Calculated properties

Q: What does r²SCAN give for the copper gallium sulfide Cu₂Ga₂S₅ in P3̄m1?
A: The D(E) averaged from about 0.2 eV below to about 0.2 eV above EF is 0.464 states/eV per atom.

Task: estimate the MACE-MPA-0 (machine-learned potential) result for Ti₃Ga₅ intermetallic in Pmmm.
Answer: lowest zone-center optical phonon frequency (negative if imaginary) 101.9 cm-1

Task: estimate the r²SCAN result for the lithium ruthenium fluoride LiRuF₆ in P312 ((112̄0) plane strained biaxially by +2%).
Answer: lowest zone-center optical phonon frequency (negative if imaginary) 118.8 cm-1

Task: estimate the PBEsol result for Cd₂SnS₂Te in P3m1.
Answer: calculated smallest direct gap 0.333 eV

Q: What does PBEsol+U give for the strontium copper oxide SrCu₃O₄ in Cmmm (uniaxially strained by -1.5% along [010], zero transverse strain) (remark: doubtful)?
A: The maximum atom-resolved spin moment is 0.582 μB.

Task: estimate the r²SCAN0 result for K2NaAgO2 in P-4m2 (remark: doubtful: it includes the strain energy of another functional's geometry).
Answer: E_mix (ref. KNaO and KAgO, both P4/nmm) -0.227 meV atom⁻¹

Task: estimate the r²SCAN result for the lithium fluoride LiF₂ in P1̄.
Answer: calculated smallest direct gap 3.337 eV

Task: estimate the PBEsol result for the scandium sodium telluride ScNaTe₂ in P3̄m1.
Answer: directional harmonic mean hole mass ⟨1/mh*⟩⁻¹ 0.250 m_e, Hill shear modulus 21.13 GPa, VRH-averaged elastic modulus E 52.86 GPa, elastic stiffness c11 68.33 GPa and elastic stiffness c12 24.65 GPa